{"formula": "YbMnSi", "sg": "Pnma", "xc": "r²SCAN", "3p orbital population per Si atom (occupied states)": 3.3, "occupied Si 3p band center relative to the Fermi level [eV]": -2.61}
{"formula": "Mg₂Al₃Ge", "sg": "R3̄m", "xc": "r²SCAN", "3p orbital population per Al atom (occupied states)": 2.5, "occupied Al 3p band center relative to the Fermi level [eV]": -4.11, "4s orbital population per Ge atom (occupied states)": 1.4, "occupied Ge 4s band center relative to the Fermi level [eV]": -8.39, "4p orbital population per Ge atom (occupied states)": 3.2, "occupied Ge 4p band center relative to the Fermi level [eV]": -3.97}
{"formula": "Na₄Cu₃FeO₈", "sg": "R3̄m", "xc": "r2SCAN+U", "3d orbital population per Cu atom (occupied states)": 9.0, "centroid of the occupied Cu 3d PDOS (E_VBM = 0) [eV]": -4.76, "3d orbital population per Fe atom (occupied states)": 5.7, "centroid of the occupied Fe 3d PDOS (E_VBM = 0) [eV]": -5.53, "2p orbital population per O atom (occupied states)": 5.1, "centroid of the occupied O 2p PDOS (E_VBM = 0) [eV]": -2.62}
{"formula": "SrRhInSn", "sg": "R3m", "xc": "r²SCAN", "5s orbital population per Sn atom (occupied states)": 1.4, "occupied Sn 5s band center relative to the Fermi level [eV]": -7.48, "5p orbital population per Sn atom (occupied states)": 2.9, "occupied Sn 5p band center relative to the Fermi level [eV]": -2.67}
{"formula": "La2MgNi4Sb3", "sg": "P-4m2", "xc": "r²SCAN", "5s orbital population per Sb atom (occupied states)": 1.5, "occupied Sb 5s band center relative to the Fermi level [eV]": -10.17, "5p orbital population per Sb atom (occupied states)": 3.7, "occupied Sb 5p band center relative to the Fermi level [eV]": -3.65}
{"formula": "Ag2HPO4", "sg": "P3112", "xc": "r²SCAN", "4d orbital population per Ag atom (occupied states)": 9.9, "centroid of the occupied Ag 4d PDOS (E_VBM = 0) [eV]": -1.91, "1s orbital population per H atom (occupied states)": 0.4, "centroid of the occupied H 1s PDOS (E_VBM = 0) [eV]": -8.91, "3p orbital population per P atom (occupied states)": 1.1, "centroid of the occupied P 3p PDOS (E_VBM = 0) [eV]": -6.25}
{"formula": "Pt5Zn2Si", "sg": "Pbam", "xc": "r²SCAN", "5d orbital population per Pt atom (occupied states)": 9.2, "occupied Pt 5d band center relative to the Fermi level [eV]": -3.65, "3d orbital population per Zn atom (occupied states)": 10, "occupied Zn 3d band center relative to the Fermi level [eV]": -7.43, "3p orbital population per Si atom (occupied states)": 2.9, "occupied Si 3p band center relative to the Fermi level [eV]": -5.38}
{"formula": "MoIr₅", "sg": "P6̄2m", "xc": "r²SCAN", "4d orbital population per Mo atom (occupied states)": 5.2, "occupied Mo 4d band center relative to the Fermi level [eV]": -3.53, "5d orbital population per Ir atom (occupied states)": 7.8, "occupied Ir 5d band center relative to the Fermi level [eV]": -4.02}
{"formula": "CsAgIn₂Br₈", "sg": "P3̄", "xc": "r2SCAN+rVV10", "5p orbital population per In atom (occupied states)": 1.5, "4p orbital population per Br atom (occupied states)": 5.4, "centroid of the occupied Br 4p PDOS (E_VBM = 0) [eV]": -1.97}
{"formula": "Y₇BCl₁₂", "sg": "R3̄", "xc": "r2SCAN+rVV10", "4d orbital population per Y atom (occupied states)": 1.7, "occupied Y 4d band center relative to the Fermi level [eV]": -3.64, "2p orbital population per B atom (occupied states)": 2.7, "occupied B 2p band center relative to the Fermi level [eV]": -1.81, "3p orbital population per Cl atom (occupied states)": 5.4, "occupied Cl 3p band center relative to the Fermi level [eV]": -6.07}
{"formula": "CdNpVO₆", "sg": "C2/c", "xc": "r2SCAN+U", "3d orbital population per V atom (occupied states)": 2.9, "centroid of the occupied V 3d PDOS (E_VBM = 0) [eV]": -4.39, "2p orbital population per O atom (occupied states)": 4.7, "centroid of the occupied O 2p PDOS (E_VBM = 0) [eV]": -3.30}
{"formula": "La₅In₄Ga", "sg": "P4/mmm", "xc": "r²SCAN", "5p orbital population per In atom (occupied states)": 1.9, "occupied In 5p band center relative to the Fermi level [eV]": -1.44, "4s orbital population per Ga atom (occupied states)": 1.3, "occupied Ga 4s band center relative to the Fermi level [eV]": -5.95, "4p orbital population per Ga atom (occupied states)": 1.9, "occupied Ga 4p band center relative to the Fermi level [eV]": -1.50}
{"formula": "SrMg2Cu2Sn2", "sg": "R-3m", "xc": "r²SCAN", "3d orbital population per Cu atom (occupied states)": 9.8, "occupied Cu 3d band center relative to the Fermi level [eV]": -3.19, "5s orbital population per Sn atom (occupied states)": 1.6, "occupied Sn 5s band center relative to the Fermi level [eV]": -7.78, "5p orbital population per Sn atom (occupied states)": 4.1, "occupied Sn 5p band center relative to the Fermi level [eV]": -2.59}
{"formula": "Ti₂CoP", "sg": "P2₁/m", "xc": "r²SCAN", "3d orbital population per Ti atom (occupied states)": 3.0, "occupied Ti 3d band center relative to the Fermi level [eV]": -1.91, "3d orbital population per Co atom (occupied states)": 7.9, "occupied Co 3d band center relative to the Fermi level [eV]": -2.03, "3p orbital population per P atom (occupied states)": 3.9, "occupied P 3p band center relative to the Fermi level [eV]": -4.54}
{"formula": "Nd₇VO₄Se₈", "sg": "Pbam", "xc": "r²SCAN", "4p orbital population per Se atom (occupied states)": 4.7, "centroid of the occupied Se 4p PDOS (E_VBM = 0) [eV]": -2.50}
{"formula": "VW5Mo6", "sg": "Immm", "xc": "r²SCAN", "3d orbital population per V atom (occupied states)": 3.8, "occupied V 3d band center relative to the Fermi level [eV]": -1.98, "5d orbital population per W atom (occupied states)": 4.8, "occupied W 5d band center relative to the Fermi level [eV]": -3.04, "4d orbital population per Mo atom (occupied states)": 5.3, "occupied Mo 4d band center relative to the Fermi level [eV]": -2.92}